AlScInN3 (C2/m) (C2 order with 57% unlike pairs) was studied in DFT (PBEsol), where its theoretical density equals 5.903 g/cm3, its mean nearest-neighbour distance equals 2.136 Å, its lattice parameter a equals 5.425 Å, its unit cell dimension b equals 9.261 Å, its c equals 5.441 Å and its conventional unit cell angle β equals 109.7 degrees.
Within r2SCAN meta-GGA, the Nb-Mo compound NbMo₃ (Cmmm, No. 65) is found to have a theoretical density of 9.765 g/cm3, a mean nearest-neighbour distance of 2.722 Å, a lattice parameter a of 3.180 Å, a unit cell dimension b of 4.518 Å, a c of 9.014 Å and an average nearest-neighbor distance at the 8-coordinate Nb site of 2.785 Å.
the Mo-Al compound MoAl₂ (I4/mmm, No. 139) was studied in DFT (PBE), where its theoretical density equals 5.364 g/cm3, its mean nearest-neighbour distance equals 2.694 Å, its lattice parameter a equals 3.243 Å, its c equals 8.826 Å and its average nearest-neighbor distance at the 14-coordinate Mo site equals 2.894 Å.
the Fe-Co-Pt compound Fe₃CoPt₂ (P3m1, No. 156) was studied in DFT (PBEsol), where its theoretical density equals 13.33 g/cm3, its mean nearest-neighbour distance equals 2.523 Å, its lattice parameter a equals 2.651 Å, its c equals 12.63 Å and its average nearest-neighbor distance at the 12-coordinate Pt site equals 2.714 Å.
AgPO₂ (P4mm, No. 99) was studied in PBE+D3(BJ), where its theoretical density equals 5.822 g/cm3, its mean nearest-neighbour distance equals 1.943 Å, its lattice parameter a equals 3.243 Å, its c equals 4.634 Å and its average nearest-neighbor distance at the 4-coordinate P site equals 1.752 Å.
Within DFT (PBE), Pb₂TiRuO₆ (lead titanium ruthenium oxide) (I4/m, No. 87) is found to have a theoretical density of 8.727 g/cm3, a mean nearest-neighbour distance of 2.126 Å, a lattice parameter a of 5.608 Å, a c of 7.979 Å and an average nearest-neighbor distance at the 12-coordinate Pb site of 2.812 Å.
Within DFT (PBEsol), Na3As-type Na₃P is found to have a theoretical density of 1.800 g/cm3, a mean nearest-neighbour distance of 2.868 Å, a lattice parameter a of 4.926 Å, a c of 8.774 Å and an average nearest-neighbor distance at the 11-coordinate P site of 3.054 Å. In the lab, it shows a density of 1.75 g/cm³ (Na3As type, X-ray density) and a = 4.99, c = 8.814 Å (Na3As type).
Na₆MnCl₈ (sodium manganese chloride) (Fm3̄m, No. 225) (uniaxial [110] strain of +3%) was studied in DFT (PBEsol), where its theoretical density equals 2.254 g/cm3, its mean nearest-neighbour distance equals 2.660 Å, its min. Mn–1NN distance equals 2.522 Å, its maximum first-shell Mn–neighbour separation r_max equals 2.531 Å and its avg. transverse strain ε_T equals -0.785 %.